{"compound": "bixbyite In2O3", "system": "F interstitial defect (F_i), charge 0, spin 1/2, about C1 symmetry, nucleus: In with 6 O at 2.10 to 2.23 Å, 2.11 Å from the atom with the most spin", "method": "HSE06 hybrid DFT", "remark": "the isotropic part lacks core polarization", "principal ¹¹⁵In hyperfine value (smallest in size) [MHz]": -114, "principal ¹¹⁵In hyperfine value (middle in size) [MHz]": -116, "principal ¹¹⁵In hyperfine value (largest in size) [MHz]": -119}